How well do first-principles methods describe 3R-WS2?

Lattice constant a. Measurements give 3.16 Å (3R), 3.158 Å (3R) and 3.162 Å (3R). Calculations give 3.171 Å with r²SCAN+D3(BJ), 3.173 Å with rev-vdW-DF2, 3.216 Å with rVV10, 3.157 Å with PBE+D3(BJ), 3.172 Å with r²SCAN+rVV10 and 3.144 Å with HSE06+D3.